DFT results

| Crystal | Symmetry | System | Method | Remark | Result |
|---|---|---|---|---|---|
| TiAg₂MgS₄ | No. 82 | (100)-oriented surface, 5.6 Å film | hybrid DFT (HSE06) | - | electron affinity χ 3.63 eV |
| In₆CuSb₂ | No. 189 | - | BEEF-vdW | - | computed Eg 0.00 eV |
| AlAu₅Pd₆ | No. 71 | point defect V_Au⁰ (site 2 of 3), 24-atom cell, from the pure elements | r²SCAN+SOC | doubtful: it includes the strain energy of another functional's geometry | E_f 1.53 eV |
| antiferroelectric potassium cyanide | - | (001)-oriented surface, 10.5 Å film | N12-SX | - | computed lowest direct bandgap 6.559 eV |
| hafnium tungstate (HfW₂O₈) | No. 164 | point defect Ta_W, 1 in 6 | PBEsol+U | - | total magnetization of the cell 1 Bohr magnetons; largest single-site spin moment (m_max) 0.468 Bohr magnetons |
| PbTi₂Ba₃O₉ | No. 38 | point defect Oᵢ⁰, 30-atom cell | DFT (r2SCAN) | - | computed largest spacing between adjacent energy levels near the Fermi level 1.303 eV; computed highest occupied to lowest unoccupied eigenvalue gap 1.303 eV |
| SbAsO3 | - | sheet | DFT (LDA) | - | electron affinity χ 2.08 eV |
| SnZr₄C₂As | No. 187 | point defect P_As, 1 in 4 | DFT-PBEsol | - | ΔE_sub -0.40 eV |